Simulation summary

compound & space group & case & method & remark & substitution energy [eV] \\
\hline
VTe2 & P-3m1, #164 & Pt incorporated on the vanadium sublattice, site fraction 1/9 & HSE06 & doubtful: it includes the strain energy of another functional's geometry & 0.30 \\